Simulation summary

Calculations on Fe₄Pt₅Zn (P4/mmm) with DFT-r2SCAN yield a colour CIELAB (L*) of 82, a colour CIELAB (a*) of -3, a colour CIELAB (b*) of 3 and a colour CIELAB (C*) of 4.
With DFT-r2SCAN, we obtain for Ba6Pt2N (P21/c) a field gradient Vzz (N) of 1.08 ×10²¹ V/m², a field gradient's asymmetry (N) of 0.77, a quadrupole coupling size (N) of 0.534 MHz and a highest NQR line (N) of 0.503 MHz.
Calculations on B₆C₃ScTh₂ (P6/mmm) with DFT-r2SCAN yield a resistivity times mean free path along worst axis of 16.7 ×10⁻¹⁶ Ω m².
With r2SCAN+rVV10, we obtain for C3H9ClOPdS (P21/c) a mean Bader charge (Pd) of 0.42 e, a mean Bader charge (H) of 0.08 e, a mean Bader charge (C) of -0.21 e, a mean Bader charge (O) of -1.34 e, a mean Bader charge (S) of 1.39 e and a mean Bader charge (Cl) of -0.56 e.
Calculations on fcc Kr with r2SCAN+rVV10 shifted to the HSE06 gap yield an onset of direct absorption at 10 per μm of 9.25 eV, a direct absorption at 589 nm of 0.00 per μm and an efficiency of an ideal solar cell 0.5 μm thick by direct absorption of 0.0 %.
Calculations on Ir₂NiZn (Cm) with DFT-HSE06 yield a computed band gap of 0.00 eV.
Calculations on C₄H₆ClN₃O₄ (P2₁/c) with r2SCAN+rVV10 yield a distance to the next valence band of 0.00 eV.
With r2SCAN+rVV10, we obtain for C₆H₁₂N₂O₆P₂Zn₂ (P2₁/c) (remark: elastically unstable) a density of 2.48 g/cm³.
With DFT-r2SCAN, we obtain for BaIrAgIn2 (P4/mmm) a resistivity times mean free path along worst axis of 43.4 ×10⁻¹⁶ Ω m².
With DFT-r2SCAN, we obtain for Ge₄La₂NiPd (Amm2) (remark: metallic, and in good metals electrons carry most of the heat) a bulk over shear modulus of 2.08, a longitudinal sound speed of 4.63 km/s, a transverse sound speed of 2.51 km/s, a mean sound speed of 2.80 km/s, a Debye temperature of 306 K and a minimum lattice thermal conductivity of 0.72 W/(m K).
Calculations on AuBaGeMg₂ (I4mm) with DFT-r2SCAN yield an elastic constant (C11) of 98.3 GPa, an elastic constant (C12) of 20.1 GPa, an elastic constant (C13) of 38.2 GPa, an elastic constant (C33) of 75.6 GPa, an elastic constant (C44) of 31.9 GPa and an elastic constant (C66) of 26.4 GPa.
With DFT-r2SCAN, we obtain for ordered Hf₀.₂₅Ti₀.₇₅N (Cmmm) a states at the Fermi level per eV per atom of its element (Hf 5d) of 0.28, a states at the Fermi level per eV per atom of its element (Ti 3d) of 0.84 and a states at the Fermi level per eV per atom of its element (N 2p) of 0.11.